| Compound | System | Functional | Remark | Result |
|---|---|---|---|---|
| hydroxylated α-cristobalite SiO2(101) with 4.9 single silanols per nm² | reaction O-Fe(iPr-amd)* + HCOOH → O-Fe(O2CH)* + HiPr-amd (co-reactant's ligand exchange; following O-H* + Fe(iPr-amd)2 → O-Fe(iPr-amd)* + HiPr-amd; the grafted Fe is bonded to one O and one OH of the surface; iPr-amd = N,N'-diisopropylacetamidinato), 1.63 nm² simulation cell | transition-state theory on rev-vdW-DF2//r2SCAN+rVV10 | r2SCAN+rVV10 missed its lab check on barriers; a lower path may exist; the products lie above the transition state | lg(k/s⁻¹), adsorbed state → TS, at 100 °C 11.0; lg(k/s⁻¹), adsorbed state → TS, at 200 °C 11.5; lg(k/s⁻¹), adsorbed state → TS, at 300 °C 11.7; lg(k/s⁻¹), adsorbed state → TS, at 400 °C 11.9 |
| amorphous oxide of In and Zn in the atomic ratio 1:2 | O atom (bonded to 3 In and 1 Zn at 2.05 to 2.24 Å), quenched sample no. 5, free of defects | LAK on r2SCAN geometries | such values missed their lab check; a learned potential made the glass | ¹⁷O quadrupolar coupling constant C_Q 1.19 MHz |